Calculated properties

| Formula | Case | Method | Remark | Result |
|---|---|---|---|---|
| α-cristobalite SiO2(101) with 4.9 single silanols per nm² | band of the bend of SeH bonded to Hf (mixed with the torsion of OH bonded to Si; one mode per cell) at the reacting site after the step O-HfCl3* + H2Se → O-HfCl2(SeH)* + HCl (earlier: HfCl4 binds at O-H and loses Cl as HCl), 1.6 nm² cell | r2SCAN+rVV10 | such values missed their lab check in r2SCAN+rVV10; the product may have lower forms; less sure, as it couples to atoms that were held | wave number (harmonic) 563 cm-1; harmonic wavenumber after deuteration (H → D) 400 cm-1 |
| alpha-gallium nitride | Mn–S defect pair (Mn_Ga–S_N), charge +1, Cs symmetry, local vibrational mode: the highest of 3, in a phonon gap | HSE06 at r2SCAN's lattice | its lab check passed, but had no case like this | wave number within the harmonic approximation 405 cm-1 |
| pristine Ru(0001) | band of the symmetric C-H stretch of CH3 bonded to three Ru (one mode per cell) at the reacting site after the step SiMe3* → SiMe2* + Me* (earlier: SiMe3(NMe2) dissociates at its bond to NMe2), 1.0 nm² surface cell | r2SCAN+rVV10 | such values missed their lab check in r2SCAN+rVV10; the product may have lower forms | wave number (harmonic) 2788 cm-1; Morse estimate of the anharmonic vibrational wave number 2643 cm-1; harmonic wavenumber after deuteration (H → D) 1999 cm-1 |
| amorphous Si3N4 with 4.3 F and 4.3 NH per nm² | band of the antisymmetric Si-N stretch of NH bonded to two Si (one mode per cell), 1.2 nm² surface cell | r2SCAN+rVV10 | such values missed their lab check in r2SCAN+rVV10; one small patch, and a learned potential made the glass | wave number (harmonic) 959 cm-1 |